Computed values

amorphous In-Zn oxide (In:Zn = 1:2), In atom (neighbours O at 2.09, 2.09, 2.10 and 2.19 Å; nearest metal Zn at 2.99 Å; 2.03 Å from the defect) with the most spin in its sphere at an O vacancy (charge +1; the missing O was bonded to 2 In and 2 Zn; nearest metals In at 2.0 Å, Zn at 2.1 Å, In at 2.2 Å, Zn at 2.9 Å and Zn at 3.5 Å) by HSE06 on r2SCAN geometries (remark: a learned potential made the glass; it may ionize in a larger cell; this form is never the stable one in HSE06) => s-orbital spin population in the atom's PAW sphere 0.048 electrons, p-orbital spin population in the atom's PAW sphere 0.039 electrons, on-site d spin population (PAW sphere) 0.011 electrons
coincidence interface of RuAl(110) with N-terminated TiN(111), matched at 13:21 surface cells, rotated by 11.3°, TiN strained by 1.7% and -1.2% by RPBE (remark: not checked against measurements; an idealized interface) => W_cl inside RuAl (interfacial RuAl layer stays attached) 3.84 J m⁻²
a-In–Ga–Zn–O with cation ratio In:Ga:Zn = 10:1:1, In atom (with a share of the trapped electrons; neighbours O at 2.12, 2.16, 2.16 and 2.16 Å; nearest metal Ga at 2.81 Å; 5.45 Å from the defect) at interstitial H (charge -1; as a hydroxyl; nearest metals In at 2.6 Å, Ga at 2.7 Å, In at 2.7 Å, In at 2.7 Å and In at 2.8 Å) by r2SCAN meta-GGA (remark: a learned potential made the glass; it may ionize in a larger cell; metals trap two of the electrons, and in HSE06 such forms are almost never as stable as charge +1) => sphere-projected s population difference for the same atom (defective minus defect-free) 0.06
Hf0.5Zr0.5O2 (polar orthorhombic Pca2₁) doped with La on 18.8% of the cation sublattice and charge-balanced by vacancies on 4.69% of O sites, stress-free, one quasi-random Hf13Zr13La6O61 cell by HSE06 on r2SCAN+rVV10 geometries (remark: not checked against measurements; the polar phase is strongly distorted) => calculated bandgap (counting any defect levels) 5.2 eV
solid Sn(tBu)2(C5H4NSe)2 (C5H4NSe has SMILES [Se-]c1ccccn1), molecular crystal, space group C2, 1 formula unit per primitive cell by PBE0-D4//rev-vdW-DF2 (remark: the same calculation in rev-vdW-DF2 missed its lab check on differences between like compounds; melting and decomposition are ignored; this method overstates metal-organics' vapor pressures, on average over tenfold) => common logarithm of the equilibrium vapor pressure in Pa at 25 °C -6.7, common logarithm of the equilibrium vapor pressure in Pa at 175 °C 1.1, common logarithm of the equilibrium vapor pressure in Pa at 225 °C 2.7, common logarithm of the equilibrium vapor pressure in Pa at 275 °C 4.0, sublimation temperature T_sub at a vapour pressure of 1 mmHg 478 K
4H-SiC(0001), with one H on each top Si atom, after adsorbing 3.1 HF per nm², reaction HF(g) → HF(surface, split or whole), 0.98 nm² cell by RPA@PBEsol//r2SCAN+rVV10 (remark: r2SCAN+rVV10 missed its lab check on metals; a rebuilt layer, which a real surface needn't reach; on the hexagonally stacked one of this polytype's two terraces) => average reaction energy from zero to this coverage -0.81 eV
loss of Cl⁺ from gas-phase SbCl4⁺ leaving neutral SbCl3 by ωB97M-V//ωB97X-D3(BJ) (remark: not checked against measurements) => 0 K dissociation energy 5.68 eV
CoSi2(111) (bare, Si-Co-Si termination), Zr atom (bonded to 4 Cl, and to Co and 2 Si of the surface) of intact adsorbed ZrCl4, coverage 0.91 per nm² by RPBE ΔSCF on r2SCAN+rVV10 geometries (remark: not checked against measurements; at best metastable, as a reacted form is lower; less sure for a transition metal in a compound) => Zr 3d5/2 BE shift from Zr with 4 bonded Cl neighbors in ZrCl4 vapor (WF of the adsorbate-free surface added) -3.36 eV